DFT results

Within HSEsol, AuSn5P4 (I4/mmm) is found to have a D(E) averaged from about 0.2 eV below to about 0.2 eV above E_F of 0.344 states/eV per atom.
Within r2SCAN+rVV10, WC-type TaN is found to have a D(E) averaged from about 0.2 eV below to about 0.2 eV above E_F of 0.029 states/eV per atom.
Within HSEsol, Cu4Pt5Mo (P4/mmm, No. 123) is found to have a D(E) averaged from about 0.2 eV below to about 0.2 eV above E_F of 0.451 states/eV per atom.
Within optB86b-vdW, SnCuPd(001) (I4/mmm, No. 139) (6.8 Å thick film) (remark: doubtful) is found to have a D(E) averaged from about 0.2 eV below to about 0.2 eV above E_F of 0.482 states/eV per atom.
Within WC, Mo3Ti2 (C2/m, No. 12) is found to have a D(E) averaged from about 0.2 eV below to about 0.2 eV above E_F of 1.074 states/eV per atom.
CoFe4 (P-3m1, No. 164) was studied in DFT-PBEsol, where its D(E) averaged from about 0.2 eV below to about 0.2 eV above E_F equals 1.336 states/eV per atom.
V4W (R-3m) was studied in DFT (r2SCAN), where its D(E) averaged from about 0.2 eV below to about 0.2 eV above E_F equals 1.404 states/eV per atom.
AgYSi(100) (Pnma, No. 62) (14.1 Å thick film) was studied in v2-sregTM, where its D(E) averaged from about 0.2 eV below to about 0.2 eV above E_F equals 0.374 states/eV per atom.
A slab model of the (110) surface of PdPt3Hf2 (roughly 7 angstroms thick) was studied in DFT (r2SCAN), where its D(E) averaged from about 0.2 eV below to about 0.2 eV above E_F equals 0.417 states/eV per atom.
InZnAg2(100) (I4/mmm, No. 139) (4.1 Å thick film) was studied in DFT (LDA) (remark: doubtful), where its D(E) averaged from about 0.2 eV below to about 0.2 eV above E_F equals 0.457 states/eV per atom.
CmO2 (Fm-3m, No. 225) was studied in PBEsol+SOC (remark: doubtful), where its D(E) averaged from about 0.2 eV below to about 0.2 eV above E_F equals 0.665 states/eV per atom.
In2RuMg(110) (Cmcm, No. 63) (9.7 Å thick film) was studied in DFT (r2SCAN), where its D(E) averaged from about 0.2 eV below to about 0.2 eV above E_F equals 0.610 states/eV per atom.
Within v2-sregTM, a sheet of SnMoS3Se (C2/m) (1 layer) is found to have a D(E) averaged from about 0.2 eV below to about 0.2 eV above E_F of 0.363 states/eV per atom.
Within r2SCAN+D3(BJ), AlTi4SiN2(11-20) (P-6m2, No. 187) (5.9 Å thick film) is found to have a D(E) averaged from about 0.2 eV below to about 0.2 eV above E_F of 0.537 states/eV per atom.
In2Zn2Mg2Sr(11-20) (R-3m, No. 166) (11.5 Å thick film) was studied in r2SCAN+D3(BJ)+SOC (remark: doubtful), where its D(E) averaged from about 0.2 eV below to about 0.2 eV above E_F equals 0.426 states/eV per atom.
GaNi2La2(100) (Cmmm, No. 65) (7.9 Å thick film) was studied in DFT-PBEsol, where its D(E) averaged from about 0.2 eV below to about 0.2 eV above E_F equals 0.886 states/eV per atom.
The (10-10) surface of Ba2Al (P-62m) (7.6 Å film) was studied in DFT-PBEsol, where its D(E) averaged from about 0.2 eV below to about 0.2 eV above E_F equals 1.470 states/eV per atom.
Within DFT (LDA), AlCuCo(100) (P21/m, No. 11) (3.8 Å thick film) is found to have a D(E) averaged from about 0.2 eV below to about 0.2 eV above E_F of 1.090 states/eV per atom, a spin polarisation of the electronic states near the Fermi level of -64.25 % and a maximum local spin moment of 1.362 μ_B.
Within hybrid DFT (HSE06), Ag3Au(010) (C2/m, No. 12) (8.6 Å thick film) is found to have a D(E) averaged from about 0.2 eV below to about 0.2 eV above E_F of 0.255 states/eV per atom.
CuNi2(001) (I41/amd, No. 141) (10.5 Å thick film) was studied in DFT (r2SCAN), where its D(E) averaged from about 0.2 eV below to about 0.2 eV above E_F equals 0.899 states/eV per atom and its maximum local spin moment equals 0.704 μ_B.
Within r2SCAN+SOC, Ta3AsP2(11-20) (P-6m2, No. 187) (8.3 Å thick film) is found to have a D(E) averaged from about 0.2 eV below to about 0.2 eV above E_F of 0.356 states/eV per atom.
Within DFT (r2SCAN), the (100) surface of La3Pd2Si2N3 (I4/mmm) (5.8 Å film) is found to have a D(E) averaged from about 0.2 eV below to about 0.2 eV above E_F of 0.393 states/eV per atom.
The (11-20) surface of RhPtCu2 (R3m) (6.6 Å film) was studied in DFT (r2SCAN) (remark: doubtful), where its D(E) averaged from about 0.2 eV below to about 0.2 eV above E_F equals 1.156 states/eV per atom.
The (101) surface of MoPt3Cu2 (P4/mmm) (8.0 Å film) was studied in DFT (r2SCAN), where its D(E) averaged from about 0.2 eV below to about 0.2 eV above E_F equals 0.678 states/eV per atom.